{"compound": "amorphous indium gallium zinc oxide with an atomic ratio of In:Ga:Zn = 1:1:4", "system": "O atom (bonded to 1 Ga and 3 Zn; 2.79 Å from the defect) at an O vacancy with one H 2.9 Å away (charge -1; as H on metal; the missing O was bonded to 4 Zn; the metals nearest to the vacant site are Zn at 1.1 Å, Zn at 1.6 Å, Zn at 2.2 Å, Zn at 3.2 Å and Zn at 3.3 Å)", "method": "r²SCAN", "remark": "such values missed their lab check; a learned potential made the glass; metals trap two of the electrons, and in HSE06 such forms are almost never as stable as charge +1; includes a lasting rearrangement of the glass", "quadrupole coupling C_Q of ¹⁷O [MHz]": -0.92, "field-gradient asymmetry η": 0.74}
{"compound": "the aqueous equilibrium [Ba(H2O)9]²⁺ + C10H12N2O8⁴⁻ ⇌ [Ba(C10H12N2O8)(H2O)2]²⁻ + 7 H2O", "system": "ligand, in any protonation state: ethylenediaminetetraacetate", "method": "LC-ωPBE-D3(BJ)/SMD//B3LYP-D4 with no outer waters", "remark": "the same calculation in ωB97M-V/SMD missed its lab check; the method's mean absolute error on like measurements is 10.4 log units", "log10 of the binding constant at 25 °C": 27.7}
{"compound": "gaseous Mo(NtBu)2(NMe2)", "system": "name: bis(tert-butylimido)(dimethylamido)molybdenum", "method": "G0W0@ωB97X-D3(BJ)//ωB97X-D3(BJ)", "remark": "not checked against measurements", "binding energy of occupied level 25 (counted from the highest, with levels of like energy grouped) [eV]": 27.2}
{"compound": "hydroxylated m-HfO2(-111) slab with 2.3 singly coordinated and 2.3 bridge-bonded OH groups per nm² of surface", "system": "surface Hf atom (bonded to 6 O, and to Cl of the adsorbate; 1.8 Å below the adsorbate-free surface's top heavy atom; one of 2 alike) beside intact adsorbed InCl3, θ = 0.76 nm⁻²", "method": "r²SCAN ΔSCF on r²SCAN+rVV10 geometries", "remark": "its lab check passed, but had no case like this; less sure for a transition metal in a compound", "core-level Hf 4f7/2 binding-energy shift (relative to the substrate's own line) [eV]": 0.10, "initial-state part of the Hf 4f7/2 shift (relative to the substrate's own line) [eV]": 0.07, "final-state (screening) part of the Hf 4f7/2 shift (relative to the substrate's own line) [eV]": 0.03}
{"compound": "AlI3_ad on the mixed Al–Co termination of CoAl(110) already covered by Co adatoms at an areal density of 17.6 nm⁻²", "system": "A = 0.91 nm²", "method": "r²SCAN+rVV10//rev-vdW-DF2", "remark": "the same calculation in rev-vdW-DF2 missed its lab check on clean surfaces; the energy of spin polarization is rev-vdW-DF2's; a pose with a barely broken bond is lower; close to its periodic image, so may depend on the cell's size; an adsorbate has partly split; an adsorbed state may be short-lived; it may split as it lands; a ligand has nearly left the adsorbed molecule; the slab's lower magnetic state isn't used", "adsorption energy (negative if bound) [eV]": -4.80}
{"compound": "HF2⁻-mediated Al–N bond scission in the AlN model cluster AlCl2(H2O)-NHAl(OH)2(H2O) in water", "system": "pathway with the entering group first bound to the metal, at 1 M etchant with 3 more explicit waters", "method": "LC-ωPBE-D3(BJ)/SMD//B3LYP-D4", "remark": "this method missed its lab check; includes the metal's uptake of water; the metal may hold too few waters; forms with a further bridge, which can be much lower, were left out", "Gibbs energy of the product complex relative to the separated reactants (25 °C) [kJ/mol]": -96.7}
{"compound": "the gas-phase reaction MoCp2 + Si(OH)2(OSiH3)2 → MoH(OSi(OH)(OSiH3)2)Cp2", "system": "second reactant: a molecular model of a geminal silanol; surface modeled: silica", "method": "r²SCAN-D4//ωB97X-D3(BJ)", "remark": "not checked against measurements", "activation enthalpy at 298 K (from separated reactants, singlet path) [kJ/mol]": 4.8}
{"compound": "interstitial H near the interface of SiO2 on Si(110)", "system": "3.0 Å into the amorphous SiO2 from interface 2, bonded to 1 O at charge +1, bonded to 1 Si at charge -1, Fermi level at the VBM of Si, against H2 molecules", "method": "HISS", "remark": "one site in one model; its depth differs with its charge; not checked against measurements", "formation energy (charge -1) [eV]": 3.33}